First-principles data

According to DFT (r2SCAN), wurtzite AlN doped with B (25% of all cation sites), with the dopants filling adjacent c-planes in sequence (σ = 0, Al36B12N48 supercell, monodomain) (remark: the same calculation in r2SCAN+rVV10 missed its lab check) has a d33 of 4.3 pm/V, a d31 of -1.9 pm/V, a d15 of -3.1 pm/V and a d33,f piezo coefficient of a clamped thin film (c-axis direction) of 3.21 pm/V.
At the scalar-relativistic r²SCAN level, a neutral Ge atom interacting with a neutral In atom in vacuum (for the lowest state found, signed by the polarity of the indium end) (remark: the basis may hold a barely bound electron too tightly) shows an electric dipole moment at an internuclear distance of 0.45 Å of -0.56 D.
At the DFT (r2SCAN) level, tetragonal (P42/nmc) Hf0.5Zr0.5O2 with Ta on 6.25% of the cation sites and N on 3.12% of the anion sites (stress-free, one quasi-random Hf15Zr15Ta2O62N2 cell) (remark: the same calculation in r2SCAN+rVV10 missed its lab check; the tetragonal cell has distorted in this method) shows an E − E_Pca2_1 of 49.1 meV per formula unit.
According to r²SCAN+rVV10, zb-GaN:Zn,Ti with Zn on 12.5% and Ti on 12.5% of cation sites (relaxed lattice parameters and positions (zero stress), one Ga36Zn6Ti6N48 SQS, no configurational averaging) has an average AIM (Bader) charge of Ga of 1.65 e, an average AIM (Bader) charge of Ti of 2.03 e, an average AIM (Bader) charge of Zn of 1.11 e and an average AIM (Bader) charge of N of -1.63 e.